{"compound": "NiCsO₂", "space_group": "Pna2₁", "method": "r2SCAN+U", "total magnetic moment per atom [μ_B/atom]": 0.00}
{"compound": "hexagonal yttrium hydroxide", "method": "r2SCAN", "total magnetic moment per atom [μ_B/atom]": 0.00}
{"compound": "MgSrO₂", "space_group": "P4/nmm", "method": "HSE06", "total magnetic moment per atom [μ_B/atom]": 0.00}
{"compound": "Cs2HgCl4", "space_group": "I4/mmm", "method": "r2SCAN", "total magnetic moment per atom [μ_B/atom]": 0.00}
{"compound": "Bi₃Zr₅", "space_group": "C2/c", "method": "PBE", "total magnetic moment per atom [μ_B/atom]": 0.00}
{"compound": "niobium oxytrifluoride (NbOF₃)", "space_group": "I4", "method": "r2SCAN+rVV10", "total magnetic moment per atom [μ_B/atom]": 0.00}
{"compound": "CrSr₃O₅", "space_group": "I4/mcm", "method": "PBE", "total magnetic moment per atom [μ_B/atom]": 0.00}
{"compound": "PdCs₂I₅Br", "space_group": "I4mm", "method": "r2SCAN+rVV10", "total magnetic moment per atom [μ_B/atom]": 0.00}
{"compound": "SrRbSb", "space_group": "P4/nmm", "method": "r2SCAN", "total magnetic moment per atom [μ_B/atom]": 0.00}
{"compound": "BaSbO₃", "space_group": "Fm3̄m", "method": "r2SCANh", "total magnetic moment per atom [μ_B/atom]": 0.00}
{"compound": "AuAgP₂O₆", "space_group": "C2", "method": "PBE", "total magnetic moment per atom [μ_B/atom]": 0.00}
{"compound": "CrNiO₂", "space_group": "R3̄m", "method": "r2SCAN+U", "total magnetic moment per atom [μ_B/atom]": 0.50}
{"compound": "BiOI", "space_group": "P4/nmm", "method": "HSE06", "total magnetic moment per atom [μ_B/atom]": 0.00}
{"compound": "AlCoLaCaO₆", "space_group": "R3", "method": "r2SCAN+U", "total magnetic moment per atom [μ_B/atom]": 0.00}
{"compound": "Rb7V2F11", "space_group": "I4/mmm", "method": "r2SCAN", "total magnetic moment per atom [μ_B/atom]": 0.00}
{"compound": "CsAuHg", "space_group": "Cmcm", "method": "PBE", "total magnetic moment per atom [μ_B/atom]": 0.00}
{"compound": "Co₂SrH₆", "space_group": "P4/mmm", "method": "r2SCAN", "total magnetic moment per atom [μ_B/atom]": 0.22}
{"compound": "PbCuLa", "space_group": "P6₃mc", "method": "r2SCAN", "total magnetic moment per atom [μ_B/atom]": 0.00}
{"compound": "Sr3Be3W2O12", "space_group": "Ia-3d", "method": "r2SCAN", "total magnetic moment per atom [μ_B/atom]": 0.00}
{"compound": "TlCsTe₂", "space_group": "I4/mcm", "method": "r2SCAN+rVV10", "total magnetic moment per atom [μ_B/atom]": 0.00}
{"compound": "Cs3Mo2I9", "space_group": "R3m", "method": "r2SCAN+rVV10", "total magnetic moment per atom [μ_B/atom]": 0.00}
{"compound": "LuTaO4", "space_group": "I41/a", "method": "HSE06+D3", "total magnetic moment per atom [μ_B/atom]": 0.00}
{"compound": "Mo₂Au₃F₂₀", "space_group": "P4/m", "method": "r2SCAN+U", "total magnetic moment per atom [μ_B/atom]": 0.00}
{"compound": "(CH₄O)(Cl₂)", "space_group": "P2₁", "method": "r2SCAN+D4", "total magnetic moment per atom [μ_B/atom]": 0.00}